DFT results

compound  symmetry  case  theory  remark  result
N(CH3)2 adlayer on Si-terminated TaSi2(10-12)  -  slab cell with a surface area of 1.53 nm²  RPBE//rev-vdW-DF2  not checked against measurements  ΔEf per adsorbate at θ = 0.7 nm⁻² (ref. CH4(g), NH3(g), H2(g)) 1.83 eV; ΔEf per adsorbate at θ = 1.3 nm⁻² (ref. CH4(g), NH3(g), H2(g)) 1.87 eV; ΔEf per adsorbate at θ = 2.0 nm⁻² (ref. CH4(g), NH3(g), H2(g)) 1.90 eV; ΔEf per adsorbate at θ = 2.6 nm⁻² (ref. CH4(g), NH3(g), H2(g)) 2.00 eV; ΔEf per adsorbate at θ = 3.9 nm⁻² (ref. CH4(g), NH3(g), H2(g)) 2.20 eV
gaseous AsH  -  name: arsenic monohydride  ωB97X-D3(BJ)  -  d(As–H) 1.526 Å
the gas-phase dissociative ionization e⁻ + RuMe → Ru⁺ + CH3 + 2 e⁻  -  -  ωB97M-V//ωB97X-D3(BJ)  not checked against measurements; an atom's spin-orbit lowering may be too small  minimum energy thermochemically required for the reaction at 0 K 9.23 eV
gas-phase electron-impact dissociative ionization PdS + e⁻ → S⁺ + Pd + 2e⁻  -  -  ωB97M-V//ωB97X-D3(BJ)  not checked against measurements  minimum energy thermochemically required for the reaction at 0 K 12.70 eV
gaseous CHClBrI  -  name: bromochloroiodomethane  ωB97M-V//ωB97X-D3(BJ)  -  ΔE_relax (cation, neutral geometry → rearranged cation geometry) -0.28 eV; anion relaxation energy, E(relaxed) − E(at neutral geometry), for an anion in loosely bound fragments -1.21 eV
clean Ru(0001)  -  reaction Ru(PhEt)(Et-chd) → Ru(PhEt)* + Et-chd* (Ru(PhEt)(Et-chd) = (1-ethyl-1,4-cyclohexadiene)(ethylbenzene)ruthenium) at a full inhibitor layer of ethanol (bound by EtOH → C2H5O* + ½ H2; 5.7 per nm²), in-plane cell area 1.57 nm²  rev-vdW-DF2//r²SCAN+rVV10  not checked against measurements; from a constrained structure, not a true saddle; the inhibitors move aside, over an unknown barrier  ΔETS (vs. separated reactants) 4.75 eV; ETS − EIS, with the adsorbed state as initial state (IS) 5.41 eV; ΔETS, inhibited minus uninhibited surface, each at its best site 6.41 eV
Si(111) slab with a single H atom adsorbed on every top-layer atom  -  band of the antisymmetric C-H stretch of CH3 bonded to Si (6 modes per cell) at the reacting site after the step Si-H* + SiMe3(NMe2) → Si-SiMe3* + HNMe2, 1.2 nm² per periodic cell  DFT-PBEsol  not checked against measurements; the product may have lower forms; rough, from few k-points  IR intensity per cell summed over both in-plane directions 24 km/mol
hydroxylated monoclinic ZrO2(-111), with 4.5 bridging OH per nm²  -  reaction O-H* + MoO2Cl2 → O-MoO2Cl* + HCl at a full inhibitor layer of bis(dimethylamino)dimethylsilane (bound by SiMe2(NMe2)2 + H* → SiC4H12N* + C2H7N; 2.3 per nm²), 1.33 nm² cell  optB88-vdW//r²SCAN+rVV10  not checked against measurements; an unconfirmed saddle; the reference layer relaxed to a lower form  ΔETS (vs. separated reactants) 1.50 eV; ETS − EIS, with the adsorbed state as initial state (IS) 1.92 eV; ΔETS, inhibited minus uninhibited surface, each at its best site 3.36 eV
the gas-phase dissociative electron attachment e⁻ + SbMe2(NCO) → SbMe2 + NCO⁻  -  -  CCSD(T)//ωB97X-D3(BJ)  not checked against measurements  minimum energy thermochemically required for the reaction at 0 K -0.02 eV
third saddle point along the reaction path for Si–Ge bond rupture by HF in water-solvated SiH(GeH3)F-GeH3 (cluster model for SiGe)  -  3 further explicit waters, etchant at 1 mol/L, associative path; at this point: H transfer  ωB97M-V/SMD//B3LYP-D4  -  Wiberg bond index of the Si–Ge bond to the leaving group 0.04; charge of the central Si in Knizia's intrinsic atomic orbital scheme 1.33 e; IAO atomic charge on the departing Ge atom -0.39 e
a-Si3N4 surface bearing 4.3 NH2 groups and 4.3 NH groups per nm²  -  reaction N-H* + Ru(tmm)(CO)3 → N-Ru(CO)3(tmm·H)* (Ru(tmm)(CO)3 = tricarbonyl(trimethylenemethane)ruthenium) at a full inhibitor layer of butylamine (bound by BuNH2 → C4H11N*; 1.7 per nm²), lateral cell area 1.16 nm², under 10 Pa of gas  transition-state theory on HSE06-D3(BJ)//r²SCAN+rVV10  not checked against measurements; a higher saddle may lie on the way; an unconfirmed saddle; its edge-sharing tetrahedra may be unusually reactive; one patch of a glass that a learned potential made; the slab has a lower form; with estimated vibrations  Arrhenius activation energy at 250 °C, relative to the adsorbed state 1.38 eV; log10 of the forward rate constant from the adsorbed state (s⁻¹) at 250 °C -1.0; log10 of the site-normalised forward rate (s⁻¹) at 250 °C, reverse step neglected -7.9
wurtzite GaN  P63mc  O on N's site next to a vacancy of N, in its lowest form at each charge  DFT-HSE06  not checked against measurements  (+/0) thermodynamic transition level above the valence band edge 2.56 eV; pressure coefficient of the energy separation from the VBM up to the (+1/0) level -3 meV/GPa; d[EC − ε(+1/0)]/dP 41 meV/GPa